First-principles data

crystal  symmetry  case  theory  remark  result
Mo$_3$Cs$_2$O$_{10}$  #15  -  r2SCAN  -  bulk modulus B$_0$ 21 GPa
In$_2$TeSe$_2$ (111) surface  #9  -  r2SCAN+rVV10  -  surface energy σ 0.50 J/m^2
Al$_2$SrTe$_2$Se$_2$ (001) surface  #66  -  r2SCAN+rVV10  -  surface energy σ 0.43 J/m^2
Al$_2$Pt$_3$Sr (11$\bar{2}$1) surface  #191  -  r2SCAN  -  surface energy σ 1.38 J/m^2
InAuCa  #62  -  r2SCAN  -  area-averaged γ of the equilibrium crystal shape (ECS) 0.80 J/m^2; percentage of total facet area from the dominant form in the equilibrium morphology 23 %; equilibrium crystal shape (ECS) flatness 1.15; elongation of the equilibrium crystal shape 1.01; sphericity of the Wulff shape 0.95; ΔE$_f$ (5 nm particle) -0.616 eV per atom
Mg2GeSiN4  Pmn21  interstitial Na  the study of a defect (r2SCAN, against HSE06's band edges, with one trapped carrier's self-interaction removed)  -  energy of formation of the defect with the Fermi energy at the gap centre, in the growth limit that favours it 3.20 eV; formation energy of the interstitial with the Fermi level at midgap, referenced to the pure element 2.80 eV
GdB$_2$O$_4$F  #14  -  r2SCAN  -  crystallographic density D$_x$ 5.60 g cm⁻³; formation energy with respect to competing phases 62 meV per atom; cohesive energy of the solid 6.71 eV per atom
ZrMn$_{24}$Si$_7$O$_{32}$F$_{16}$  #8  -  r2SCAN+U  -  magnetic moment 0.00 μB/atom
Ca$_5$Si$_2$N$_6$  #15  -  G0W0 with the Bethe-Salpeter equation (from r2SCAN)  -  energy of the lowest-lying direct excitonic state at the G₀W₀+BSE level 3.61 eV; computed exciton binding energy included in the optical gap 0.36 eV
HgY$_2$O$_4$ (201) surface  #12  -  r2SCAN  -  surface energy σ 0.70 J/m^2
ErNaP$_2$S$_6$  #2  -  r2SCAN  -  volume 22.4 A^3/atom
TiHfC$_2$ (10$\bar{1}$4) surface  #166  -  RPBE  -  adsorption energy of intact N$_2$ (RPBE) -0.11 eV
Pb2Pa2O7  Cmmm  -  r2SCAN  -  volume 15.5 A^3/atom
Ir$_6$La$_4$O$_{19}$  #197  neutral oxygen vacancy, under oxygen-rich conditions  PBEsol  -  formation energy 2.42 eV
GaKGeS$_4$  #4  -  r2SCAN+rVV10  -  computed band gap E$_g$ 2.89 eV
V$_{24}$Bi$_7$AsO$_{72}$  #5  -  r2SCAN  -  formation enthalpy -2.25 eV per atom
Al$_6$Fe$_5$  #139  elements: metals  r2SCAN  -  minimum site-exchange energy of two unlike atoms 0.92 eV
GaSiO$_3$  #162  -  r2SCAN  -  formation enthalpy -2.29 eV per atom
CuAl7Ti8N16  P-1  (031) surface  PBEsol  -  work function φ 3.11 eV
MgTi3N4  I4/mmm  (100) surface  r2SCAN  on (100), C next to Ti, H to N  E$_{FS}$(CH$_4$ dissociation, adjacent fragments, r²SCAN) 0.96 eV
BaMo3Se3  P63/m  (10-10) surface  RPBE  -  adsorption energy of intact CO$_2$ (RPBE) -0.93 eV
Sn$_6$In$_5$ (10$\bar{1}$) surface  #12  -  RPBE  -  work function φ 3.85 eV
GaInN$_2$  #26  -  HSE06 (on a learned potential's structures, which DFT didn't relax again where its forces were small, with any size correction from that potential's own relaxations, and in HSE06's lattice)  -  HSE06 migration barrier of interstitial Cu along the lowest-energy path 0.644 eV
Mo$_5$C$_2$  #15  -  PBEsol  -  crystallographic density D$_x$ 9.39 g cm⁻³; formation energy with respect to competing phases 47 meV per atom; N(E$_F$) 0.64 per eV per atom